With r²SCAN + spin-orbit coupling, we obtain for conduction-band electrons in Ba3P4Si2 in C2/c (remark: The undoped crystal's own electrons and holes change the coefficient by 10 μV/K or more up to 10¹⁸ per cm³ at 900 K, and the second set's often at heavier doping and lower temperature too. Those values hang on the gap, and on giving electrons and holes the same relaxation time. r2SCAN usually makes a gap too narrow. HSE06 gives these bands a gap of 1.24 eV) a Seebeck coefficient at 600 K (doping 1e+18 per cm³) of -532 μV/K, a Seebeck coefficient at 600 K (doping 1e+19 per cm³) of -337 μV/K, a Seebeck coefficient at 600 K (doping 1e+20 per cm³) of -168 μV/K and a Seebeck coefficient at 600 K (doping 1e+21 per cm³) of -63 μV/K.

Calculations on hole transport in Ge2P2S6 in Pc with r²SCAN + spin-orbit coupling yield a Seebeck coefficient at 600 K (doping 1e+18 per cm³) of 702 μV/K, a Seebeck coefficient at 600 K (doping 1e+19 per cm³) of 504 μV/K, a Seebeck coefficient at 600 K (doping 1e+20 per cm³) of 310 μV/K and a Seebeck coefficient at 600 K (doping 1e+21 per cm³) of 132 μV/K.

Calculations on holes in Lu2Si2O7 in P21/c with r²SCAN + spin-orbit coupling yield a Seebeck coefficient at 600 K (doping 1e+18 per cm³) of 800 μV/K, a Seebeck coefficient at 600 K (doping 1e+19 per cm³) of 601 μV/K, a Seebeck coefficient at 600 K (doping 1e+20 per cm³) of 404 μV/K and a Seebeck coefficient at 600 K (doping 1e+21 per cm³) of 213 μV/K.

With r²SCAN + spin-orbit coupling, we obtain for hole transport in NH4VO2(SO4)·3H2O in P21 (remark: The holes are so heavy that they may hop rather than move in bands, which the calculation assumes) a Seebeck coefficient at 600 K (doping 1e+18 per cm³) of 838 μV/K, a Seebeck coefficient at 600 K (doping 1e+19 per cm³) of 640 μV/K, a Seebeck coefficient at 600 K (doping 1e+20 per cm³) of 441 μV/K and a Seebeck coefficient at 600 K (doping 1e+21 per cm³) of 242 μV/K.

Calculations on electrons in epsilon-Ag2V4O11 in C2/m with r²SCAN + spin-orbit coupling (remark: The undoped crystal's own electrons and holes change the coefficient by 10 μV/K or more up to 10¹⁸ per cm³ at 600 K and up to 10¹⁹ at 900 K, and the second set's often at heavier doping and lower temperature too. Those values hang on the gap, and on giving electrons and holes the same relaxation time. r2SCAN usually makes a gap too narrow. HSE06 gives these bands a gap of 1.87 eV) yield a Seebeck coefficient at 600 K (doping 1e+18 per cm³) of -621 μV/K, a Seebeck coefficient at 600 K (doping 1e+19 per cm³) of -499 μV/K, a Seebeck coefficient at 600 K (doping 1e+20 per cm³) of -302 μV/K and a Seebeck coefficient at 600 K (doping 1e+21 per cm³) of -102 μV/K.

With r²SCAN + spin-orbit coupling, we obtain for hole transport in AsLaTe in Pnma (remark: The undoped crystal's own electrons and holes change the coefficient by 10 μV/K or more up to 10¹⁸ per cm³ at 300 K, up to 10¹⁹ at 600 K and up to 10²⁰ at 900 K, and the second set's often at heavier doping and lower temperature too. Those values hang on the gap, and on giving electrons and holes the same relaxation time. r2SCAN usually makes a gap too narrow. HSE06 gives these bands a gap of 0.39 eV) a Seebeck coefficient at 600 K (doping 1e+18 per cm³) of 8 μV/K, a Seebeck coefficient at 600 K (doping 1e+19 per cm³) of 193 μV/K, a Seebeck coefficient at 600 K (doping 1e+20 per cm³) of 194 μV/K and a Seebeck coefficient at 600 K (doping 1e+21 per cm³) of 51 μV/K.

With HSE06 + spin-orbit coupling, we obtain for holes in Ti3Sn7O20 in Cmmm a Seebeck coefficient at 600 K (doping 1e+18 per cm³) of 638 μV/K, a Seebeck coefficient at 600 K (doping 1e+19 per cm³) of 440 μV/K, a Seebeck coefficient at 600 K (doping 1e+20 per cm³) of 248 μV/K and a Seebeck coefficient at 600 K (doping 1e+21 per cm³) of 93 μV/K.

With r²SCAN + spin-orbit coupling, we obtain for holes in SrTi(BO3)2 in R-3 a Seebeck coefficient at 600 K (doping 1e+18 per cm³) of 813 μV/K, a Seebeck coefficient at 600 K (doping 1e+19 per cm³) of 614 μV/K, a Seebeck coefficient at 600 K (doping 1e+20 per cm³) of 417 μV/K and a Seebeck coefficient at 600 K (doping 1e+21 per cm³) of 223 μV/K.